Formula, Symmetry, System, Method, Remark, Specific surface energy [J m⁻²]
elpasolite InNaK2F6, -, (100)-oriented surface, r2SCAN, perhaps lowered by a distortion, 0.5
C15 CaPd2, Fd-3m, (211) surface, r2SCAN, -, 1.3
Mg7SiN6, Ibam, (112)-oriented surface, r2SCAN, -, 1.5
HgAg2SiTe4, I-4, (103)-oriented surface, r2SCAN+rVV10, -, 0.4
pyrochlore Ta2Cd2O7, -, (331)-oriented surface, r2SCAN, -, 1.4
CdCu2SiS4, I-42m, (105)-oriented surface, r2SCAN, -, 0.5
Au7Ag6, R-3m, (0001)-oriented surface, r2SCAN, -, 0.8
GaInAg2S4, I-42m, (001)-oriented surface, r2SCAN, may be polar, 1.1
CdCu2PbTe3S, Cm, (111)-oriented surface, r2SCAN+rVV10, -, 0.4
Cu2AgAsTe4, I-4, (114)-oriented surface, r2SCAN+rVV10, -, 0.4
InSc2C MAX phase, -, (10-11)-oriented surface, r2SCAN+rVV10, -, 1.5
scheelite-type NbDyO4, -, (114)-oriented surface, r2SCAN, -, 1.2
Hf3TaN2, Cmcm, (100) surface, r2SCAN, -, 2.5
Ba6ZrO8, Fm-3m, (511) surface, r2SCAN+rVV10, -, 0.8
RbAgPS3, C2/m, (010) surface, r2SCAN, -, 0.2
CuTi4O2, R-3m, (0001)-oriented surface, r2SCAN, -, 1.7
Al4GaSb5, Imm2, (010)-oriented surface, r2SCAN, -, 0.6
Ni2BaSi2, I4/mmm, "(103)-oriented surface, spin polarisation off", r2SCAN, perhaps lowered by a distortion, 0.8
Sc2Al, P63/mmc, (11-24) surface, r2SCAN, -, 1.4
SnRhSm, P-62m, (10-11)-oriented surface, r2SCAN, -, 1.3
MnLuSi, Pnma, (201)-oriented surface, r2SCAN, -, 1.7
SiSe2, I-42d, (112) surface, r2SCAN+rVV10, -, 0.7
In5Te6, C2/m, (10-1)-oriented surface, r2SCAN+rVV10, -, 0.4
Ru3Ba2O8, C2/m, (110)-oriented surface, r2SCAN, -, 0.8